First-principles data

CsRbLiInCl₆ (space group F4̄3m, #216)
functional: MACE-MPA-0 (machine-learned potential)
remark: doubtful: the cell and its end members may not have kept one structure
alloy formation enthalpy from the Fm3̄m parent compounds Rb₂LiInCl₆ and Cs₂LiInCl₆: 0.523 meV/atom